Simulation summary

Ir5Co (P-62m)
functional: PBEsol
remark: not the ground state
incompressibility: 349 GPa

Ba1 Cl4 Eu3 H4 (I4mm)
functional: PBEsol
incompressibility: 44 GPa

Ag1 Cu2 Hf2 Pd1 (I4/mmm)
functional: PBEsol
incompressibility: 157 GPa

In2 P1 Sb1 (I-42d)
functional: r²SCAN
incompressibility: 54 GPa

Y2Cu4Al3Ga (Amm2)
functional: PET-OMAD-S (machine-learned potential)
incompressibility: 87 GPa

MoCo2Ni (I-4m2)
functional: PBEsol
incompressibility: 270 GPa

As2 Ga1 In3 Sb2 (Fmm2)
functional: PET-MAD-S 1.6 (machine-learned potential)
incompressibility: 50 GPa

Ag1 Cu2 Ru1 (P3m1)
functional: PET-OMat-S (machine-learned potential)
incompressibility: 155 GPa

Mo4 Nb1 W2 (I4mm)
functional: PBEsol
incompressibility: 277 GPa

Fe2 Mn1 Ni4 Pt4 (Immm)
functional: SevenNet-0 (machine-learned potential)
incompressibility: 177 GPa

Co1 Fe1 Mn1 Pd8 (Cm)
functional: MACE-MPA-0 (machine-learned potential)
incompressibility: 157 GPa

Cu4 Nb3 Ti4 W1 (I4mm)
functional: PBEsol
incompressibility: 163 GPa

S4 V1 Zr1 (Pc)
functional: SevenNet-l3i5 (machine-learned potential)
remark: doubtful: it relaxed to a cell whose proportions differ from the given one's by over 8%
incompressibility: 66 GPa

Sr2Ag2PBi (P3m1)
functional: PBEsol
incompressibility: 46 GPa

Ni10 Ta1 Ti1 (C2/m)
functional: PBEsol
incompressibility: 229 GPa

Cu3 Ru5 V1 (Imm2)
functional: MACE-MPA-0 (machine-learned potential)
incompressibility: 212 GPa

NbWS2Se2 (C2/m)
functional: rVV10
incompressibility: 50 GPa

Cs4 Mg2 Si1 Sn1 (Amm2)
functional: PET-OMat-S (machine-learned potential)
incompressibility: 11 GPa

MgScGa (P63/mmc)
functional: PBEsol
incompressibility: 70 GPa

Mo1 Ta4 (I4/m)
functional: PBEsol
incompressibility: 219 GPa

SrCa4O5 (C2/m)
functional: SevenNet-0 (machine-learned potential)
incompressibility: 96 GPa

Nb2Mo3Si10 (Fmmm)
functional: PET-OMat-S (machine-learned potential)
incompressibility: 186 GPa

Co1 Ge1 La1 Pb1 Si1 (Imm2)
functional: r²SCAN
incompressibility: 86 GPa

Bi1 Mg2 P3 Sr4 (Cm)
functional: PBEsol
incompressibility: 43 GPa

Rb1 Sb1 Sr1 (P4/nmm)
functional: PBEsol
incompressibility: 16 GPa

Rh3Bi2Se2 (C2/m)
functional: PBEsol
incompressibility: 75 GPa

Al4 Co1 Cu2 (Cm)
functional: PBEsol
incompressibility: 123 GPa

Ag6 In1 Sr2 (P-3m1)
functional: PBEsol
incompressibility: 62 GPa

Al2 S1 Se1 Te1 (Cc)
functional: WC
incompressibility: 26 GPa

L12 MgPt3
functional: LDA
incompressibility: 229 GPa

Al1 Cs1 H2 (Cmcm)
functional: PBEsol
incompressibility: 17 GPa

Mg1 Ni2 Te3 (P6322)
functional: PBEsol
incompressibility: 82 GPa